Simulation summary

Compound; Space group; Case; Functional; Remark; Result
LuNi4Sn; F-43m; -; r2SCAN; -; density of states within about 0.2 eV of the Fermi level 0.841 states/eV per atom
Pb2Ge3Si3; Cm; -; r2SCAN; doubtful; density of states within about 0.2 eV of the Fermi level 0.038 states/eV per atom
Cu5FBr4; I4/mmm; -; r2SCAN+D3(BJ); doubtful; density of states within about 0.2 eV of the Fermi level 0.038 states/eV per atom
CoAg2Al; P3m1; uniaxial strain ε = +1.5% along [11-20]; PBEsol; -; "density of states within about 0.2 eV of the Fermi level 0.648 states/eV per atom; mean Fermi velocity 3.895 10⁵ m/s; spin polarisation near the Fermi level -37.90 %; largest spin moment on one atom 1.111 μB; energy relative to the unstrained cell 1.123 meV/atom; uniaxial stress, positive in tension 1.692 GPa"
TaRhCo2; P4/mmm; ε_biax = +0.75% in the (100) plane; AM05; -; "density of states within about 0.2 eV of the Fermi level 0.858 states/eV per atom; mean Fermi velocity 3.019 10⁵ m/s"
rock-salt TaC; Fm-3m; -; WC; -; "density of states within about 0.2 eV of the Fermi level 0.313 states/eV per atom; mean Fermi velocity 9.655 10⁵ m/s"
kappa-Fe3AlC; -; -; PBEsol; -; "density of states within about 0.2 eV of the Fermi level 0.981 states/eV per atom; spin polarisation near the Fermi level -53.43 %; shear modulus (Hill average) 105.3 GPa; Young's modulus (Hill average) 275.2 GPa; elastic constant C44 69.80 GPa; largest spin moment on one atom 1.057 μB"
NiSi2; Fm-3m; -; PBE; -; "density of states within about 0.2 eV of the Fermi level 0.304 states/eV per atom; mean Fermi velocity 6.861 10⁵ m/s; shear modulus (Hill average) 47.31 GPa; Young's modulus (Hill average) 128.0 GPa; elastic constant C11 180.9 GPa; elastic constant C12 126.7 GPa"
Ru3Co2Ni; P-3m1; -; LDA; -; "density of states within about 0.2 eV of the Fermi level 1.663 states/eV per atom; largest spin moment on one atom 0.000 μB"
BiVSe4; P-6m2; -; PBE+D3(BJ); -; "density of states within about 0.2 eV of the Fermi level 0.539 states/eV per atom; spin polarisation near the Fermi level -10.79 %; largest spin moment on one atom 1.018 μB"
ZnSnPBi; Pmm2; -; PBE; -; "density of states within about 0.2 eV of the Fermi level 0.190 states/eV per atom; mean Fermi velocity 4.001 10⁵ m/s"
TiMoC; R3m; -; PBEsol; -; "density of states within about 0.2 eV of the Fermi level 0.734 states/eV per atom; mean Fermi velocity 2.613 10⁵ m/s"
HfNb3Si4; Pm; -; PBEsol; -; density of states within about 0.2 eV of the Fermi level 0.526 states/eV per atom
Au2In; I4/mmm; using the Au2Al cell parameters; r2SCAN; -; "density of states within about 0.2 eV of the Fermi level 0.223 states/eV per atom; mean Fermi velocity 13.11 10⁵ m/s"
TlBi; R-3m; -; r2SCAN; -; density of states within about 0.2 eV of the Fermi level 0.556 states/eV per atom
FeMn2CSn; P4/mmm; at 4 GPa; PBEsol; -; "density of states within about 0.2 eV of the Fermi level 0.928 states/eV per atom; spin polarisation near the Fermi level -13.40 %; largest spin moment on one atom 1.169 μB"